DFT results

(311)-oriented RhCo₃ surface in Pm3̄m, cubic, 5.4 Å thick film by PET-OMat-S (machine-learned potential) => surface energy 2.38 J/m²
TaWGe in P31m, trigonal, Ti-for-Ta substitution, 1-in-9 replacement by PBEsol => substitution energy -0.50 eV
MgBe₂N₂ in P3̄m1, trigonal, neutral N vacancy defect, 45-site supercell by mBJ => net spin moment of the cell 1 μB, largest spin moment on one atom 0.137 μB
FrMnBr₃ in P6₃/mmc, hexagonal, Cl-for-Br substitution, 1-in-18 replacement by MS0 (remark: not the ground state) => net spin moment of the cell 30 μB, largest spin moment on one atom 4.534 μB
Ca4BiTe2Br in I4/mmm, (100) surface, 15.7 Å film by GAM => ionization potential 3.88 eV
Bi₂Sb₂SeTe₅ in Imm2, orthorhombic by PBEsol => density of states within about 0.4 eV of the Fermi level 0.594 states/eV per atom
La8Ru3Pt2 in P-1, neutral Pt-on-La antisite (next to 2 Pt and 2 Ru), 26-atom cell by r²SCAN => density of states within about 0.4 eV of the Fermi level 0.698 states/eV per atom
GaAlN2 in Cm, neutral N vacancy (site 3 of 6), 36-atom cell by r²SCAN => largest spin moment on one atom 0.177 μB
Ga2AlNP2 in I-4m2, (100) surface, 5.5 Å film by PET-OMat-S (machine-learned potential) => surface energy 0.89 J/m²
CoAl₅ in I4/mcm, tetragonal by r2SCAN+rVV10 => density of states within about 0.4 eV of the Fermi level 0.286 states/eV per atom
(100)-oriented CsGaSe₂ surface in C2/c, monoclinic, 10.5 Å thick film by r2SCAN+SOC => calculated band gap 2.53 eV
SnGe₁₁ in C222, orthorhombic, neutral antisite Sn on the Ge sublattice (site 5 of 5), 24-site supercell by GFN1-xTB (tight binding) => density of states within about 0.4 eV of the Fermi level 0.076 states/eV per atom
Ge2Si3 in Cm, neutral Ge vacancy (site 3 of 4), 30-atom cell by r²SCAN => mean outward shift of the defect site's first shell of neighbours -0.189 Å, largest shift of a host atom 0.204 Å
ScRh₃Si₇ in R3̄c, rhombohedral by MS-PBEl => density of states within about 0.4 eV of the Fermi level 0.192 states/eV per atom
Cs2CuMnCl6 in I4/mmm, neutral Cl vacancy (next to 1 Mn), 30-atom cell, from the pure elements by r²SCAN (remark: doubtful) => formation energy 1.49 eV
(110)-oriented Fe₂Pd₈Sb surface in C2/m, monoclinic, 7.6 Å thick film by r²SCAN => density of states within about 0.2 eV of the Fermi level 0.572 states/eV per atom, spin polarisation near the Fermi level -36.02 %, largest spin moment on one atom 3.487 μB
C15 NbCo₂, Pb-for-Co substitution, 1-in-16 replacement by LDA (remark: doubtful: it includes the strain energy of another functional's geometry) => substitution energy 2.31 eV
Mo₃S₂Se₄ in Cm, monoclinic by MACE-MPA-0+D3(BJ) (machine-learned potential) (remark: without LO-TO splitting) => highest zone-center phonon frequency 415 cm⁻¹
LiCuIn₄AsPS₄ in Pmn2₁, orthorhombic by PET-OMat-S (machine-learned potential) => bulk modulus 50 GPa
Ba₆ScPbO₂ in Fm3̄m, cubic by PBEsol => shear modulus (Hill average) 19.23 GPa, Young's modulus (Hill average) 48.53 GPa, energy of mixing from Ba3ScO and Ba3PbO in the Pm-3m structure 39.80 meV/atom, Poisson's ratio (Hill average) 0.262, longitudinal speed of sound in a polycrystal 3.229 km/s, transverse speed of sound in a polycrystal 1.835 km/s
Ba2SiS4 in Ama2, neutral Ba vacancy (11-fold site), 28-atom cell by PBEsol => net spin moment of the cell 1.916 μB, largest spin moment on one atom 0.251 μB
Nb₂MoZn in P4/mmm, tetragonal by r²SCAN => density of states within about 0.2 eV of the Fermi level 0.454 states/eV per atom, mean Fermi velocity 4.341 10⁵ m/s
(110)-oriented GaAl₂P₃ surface in C222₁, orthorhombic, 15.5 Å thick film by HISS => electron affinity 4.47 eV
KPbBi in P63mc, (10-10) surface, 4.0 Å film by MVS => electron affinity 3.74 eV